First-principles data

When the etch step (*Si)2(*SiH)Si• + Br2(g) → (*Si)2(*SiH)SiBr + Br(g) (the dangling bond taking Br from Br2) on silicon (100) surface in the 2×1 reconstruction with one hydrogen atom at each end of every dimer (simulation cell of 1.18 nm²) is calculated with rev-vdW-DF2//r2SCAN+rVV10 (remark: not checked against measurements), the energy required to desorb the volatile reaction product is 0.71 eV. We ran rev-vdW-DF2//r2SCAN+rVV10 on the etch step (*O)3Si(OH) + HF(g) + H2O(g) → (*O)2SiF(OH) + *OH + H2O(g) (HF breaking the Si-O back bond, with H2O as the proton's relay) on a-SiO2 with 2.1 OSiMe3/nm² and 2.1 OH/nm² (surface Si with pre-reaction bonds to O of 1.60, 1.61, 1.62 and 1.65 Å, of which the 1.61 Å one breaks, lateral cell area 1.45 nm²) (remark: not checked against measurements; a better way to the gas may need less; one patch of a glass that a learned potential made; one site of one small amorphous model; the product is barely a minimum) and found that its energy required to desorb the volatile reaction product is 0.41 eV.